First-principles data

formula & symmetry & case & theory & remark & result & measured \\
\hline
ordered Hg0.25Zn0.5Cd0.25S0.25Se0.75 & Cm & +0.75% isotropic strain within the (001) plane & HSE06 & - & theoretical minimum vertical band gap 1.313 eV; energy difference ΔE with respect to the unstrained lattice 0.688 meV per atom; mean in-plane stress σ∥ (positive = tensile) 0.580 GPa & - \\
LuAlTa2O8 & Cmmm & keeping the ScAlTa2O8 lattice & HSE06 & - & theoretical minimum vertical band gap 4.047 eV & - \\
InAl2SbAs2 & Cm & - & HISS & - & theoretical minimum vertical band gap 1.866 eV & - \\
LaIr2P2 & I4/mmm & under 6 GPa pressure & WC & - & N(E) within ~0.2 eV of EF 0.523 states/eV per atom & - \\
KRhSSe & R3m & - & r2SCAN & - & hole effective mass mh* harmonically averaged over directions 1.400 m₀ & - \\
CuCdHgAs2O8 & P1 & - & LDA & - & theoretical band-gap energy 0.00 eV & - \\
ScZrRuRh & P4mm & - & r2SCAN & - & phonon-limited in-plane resistivity ρab at 300 K 10.43 μΩ·cm; phonon resistivity ρph parallel to c at T = 300 K 16.28 μΩ·cm; electron-phonon interaction constant lambda 0.149; electronic mean free path at T = 300 K 23.99 nm & - \\
FeCo2Ga & Fm-3m & - & mBEEF & - & net magnetic moment μ 1.26 μB per atom & saturation moment per atom = 1.29 μB (at 4.2 or 5 K) \\
NbSn3S8 & P-3m1 & - & BEEF-vdW & - & N(E) within ~0.4 eV of EF 0.304 states/eV per atom & - \\
LiScTe2 & R-3m & - & PBEsol & - & cell volume per atom 24.9 Å³ per atom & - \\
Sc3Hf2ZrNi6 & C2/m & - & r2SCAN & - & N(E) within ~0.4 eV of EF 0.788 states/eV per atom; maximum zone-centre vibrational frequency of the computational cell 239.8 cm⁻¹ & - \\
SeAs2O6F2 & P-3 & - & HSE06+D3 & - & cell volume per atom 14.4 Å³ per atom & - \\
Ca2ZnY & P4mm & - & r2SCAN & - & heat of formation -0.14 eV/atom & - \\
KTlSeS & Ima2 & +2.25% uniaxial strain parallel to [010] & PBEsol & - & energy difference ΔE with respect to the unstrained lattice 1.418 meV per atom; uniaxial stress σ (positive in tension) 0.723 GPa & - \\
Fr4Na4Te3Se & I4mm & - & TASK & - & hole effective mass mh* harmonically averaged over directions 1.172 m₀ & - \\
Bi3SbS4Te2 & Cm & - & rVV10 & - & hole effective mass mh* harmonically averaged over directions 0.867 m₀; Hill-averaged shear modulus GH 21.89 GPa; VRH-averaged elastic modulus E 55.18 GPa; maximum zone-centre vibrational frequency of the computational cell 232.6 cm⁻¹; Poisson's ratio νH in the Hill approximation 0.261 & - \\
FeNi2Te4 & C2/m & (001) plane strained biaxially by +3%, remaining dimensions unchanged & r2SCAN+rVV10 & - & N(E) within ~0.2 eV of EF 0.648 states/eV per atom; spin polarisation of the electronic states near the Fermi level -24.67 %; maximum spin magnetic moment on a single atom 2.852 μ_B; energy difference ΔE with respect to the unstrained lattice -45.40 meV per atom; mean in-plane stress σ∥ (positive = tensile) 0.234 GPa & - \\
Sr2ScO3Cl & P4/nmm & - & M06 & - & theoretical band-gap energy 6.17 eV & - \\
LuScZnIn & I4/mmm & -3% biaxial strain in the (110) plane & PBEsol & - & lowest zone-center optical phonon frequency (negative if imaginary) 63.67 cm⁻¹ & - \\
B2NP & P-4m2 & +1% biaxial strain in the (001) plane & r2SCAN & - & theoretical band-gap energy 0.71 eV & - \\
SnGe4Pb7 & P3m1 & - & PET-OMat-S (machine-learned potential) & without LO-TO splitting & top zone-centre optical mode 176 cm⁻¹ & - \\
ordered LiIn0.5Al0.5S2 & I-4 & - & PBEsol & - & cell volume per atom 20.9 Å³ per atom & - \\
YGa2AlAs4 & I-42m & - & r2SCAN+SOC & doubtful & hole effective mass mh* harmonically averaged over directions 0.541 m₀ & - \\
CaCrF6 & R-3m & keeping the SrCrF6 lattice & LDA & - & net magnetic moment μ 0.25 μB per atom & - \\